{"formula": "Sn₃GeSi₂", "sg": "C222", "xc": "PET-OMat-S (machine-learned potential)", "formation energy [eV/atom]": 0.11}
{"formula": "MgAg₂C₂O₆", "sg": "P3̄", "xc": "r2SCAN+rVV10", "formation energy [eV/atom]": -1.45}
{"formula": "Co₂Ga₃", "sg": "P3̄m1", "xc": "MS2", "remark": "doubtful: it includes the strain energy of another functional's geometry", "formation energy [eV/atom]": -0.27}
{"formula": "PbCdSTe", "sg": "R3m", "xc": "MS1", "formation energy [eV/atom]": -0.35}
{"formula": "HfWV₂C₄", "sg": "C2/m", "xc": "HSE06", "formation energy [eV/atom]": -0.45}
{"formula": "Cd₂SnSSe₂", "sg": "P3̄m1", "xc": "r2SCAN+rVV10", "formation energy [eV/atom]": -0.61}
{"formula": "BaMnSb", "sg": "P4/nmm", "xc": "PBEsol", "remark": "not the ground state", "formation energy [eV/atom]": -0.38}
{"formula": "Cu₂Hf₃Si₄", "sg": "C2/m", "xc": "PET-OMat-S (machine-learned potential)", "formation energy [eV/atom]": -0.53}
{"formula": "Zn₂EuSb₂", "sg": "P3̄m1", "xc": "PBEsol", "formation energy [eV/atom]": -0.47}
{"formula": "silica", "sg": "I4₁/amd", "measured": "SiO2 (phase not stated): formation enthalpy = -911 kJ/mol", "xc": "LDA", "remark": "doubtful: it includes the strain energy of another functional's geometry", "formation energy [eV/atom]": -3.08}
{"formula": "Sc₂Zn₅In", "sg": "Amm2", "xc": "PBEsol", "formation energy [eV/atom]": -0.30}
{"formula": "MgZnAl₄O₈", "sg": "Amm2", "xc": "PBEsol", "formation energy [eV/atom]": -2.79}